When the reaction Zn-O-H* + ZrCl4 → Zn-O-ZrCl3* + HCl (next cycle's ligand exchange; following O-H* + ZnMe2 → O-ZnMe* + CH4 and then O-ZnMe* + H2O → O-Zn(OH)* + CH4; the grafted Zn is bonded to one O and one OH of the surface) on α-cristobalite SiO2(101) with 4.9 single silanols per nm² (1.63 nm² cell) is calculated with HSE06-D3(BJ)//r2SCAN+rVV10, the theoretical gap of the thin slab with its surface states (before the step) is 6.74 eV, the highest occupied level of the slab (before the step, relative to vacuum) is -8.38 eV, the lowest unoccupied level of the slab (before the step, relative to vacuum) is -1.64 eV, the theoretical gap of the thin slab with its surface states (at the transition state) is 5.76 eV, the theoretical gap of the thin slab with its surface states (after the step, with any gaseous product gone) is 6.26 eV and the highest occupied level of the slab (after the step, with any gaseous product gone, relative to vacuum) is -8.89 eV.
We ran HSE06-D3(BJ)//r2SCAN+rVV10 on the etch step (*N)3SiF + HF(g) + H2O(g) → (*N)2SiF2 + *NH + H2O(g) (HF breaking the Si-N back bond, with H2O as the proton's relay) on NH2/NH-terminated β-Si3N4(10-10) (4.5 NH2/nm², 4.5 NH/nm²) (1.32 nm² supercell) and found that its theoretical gap of the thin slab with its surface states (before the step) is 4.86 eV, its highest occupied level of the slab (before the step, relative to vacuum) is -5.67 eV, its lowest unoccupied level of the slab (before the step, relative to vacuum) is -0.81 eV, its theoretical gap of the thin slab with its surface states (after the step, with any gaseous product gone) is 4.78 eV, its highest occupied level of the slab (after the step, with any gaseous product gone, relative to vacuum) is -5.60 eV and its lowest unoccupied level of the slab (after the step, with any gaseous product gone, relative to vacuum) is -0.81 eV.